DFT results

Within harmonic transition-state theory on optB88-vdW//rev-vdW-DF2, the reaction Al(C2H5)2(dmap)* → Al(C2H5)(dmap)* + C2H5* on Al-terminated θ-CuAl2(001) (dmap: 1-dimethylamino-2-propoxide) (remark: the same calculation in rev-vdW-DF2 missed its lab check on barriers) is found to have a decadic logarithm of the forward rate coefficient in s⁻¹ at 200 °C of 7.4, a decadic logarithm of the forward rate coefficient in s⁻¹ at 300 °C of 8.3, a decadic logarithm of the forward rate coefficient in s⁻¹ at 400 °C of 8.9 and a log10 of the site-normalized backward rate constant in s⁻¹ at unit coverages, 300 °C of 6.2.